Computed values

We ran LAK on r2SCAN geometries on a Zn atom (bonded to 5 O at 1.97 to 2.29 Å) in InGaZnO$_4$ in the amorphous state (defect-free, quenched sample 3) (remark: such values missed their lab check; a learned potential made the glass) and found that its zinc-67 quadrupolar coupling C_Q is -14.9 MHz.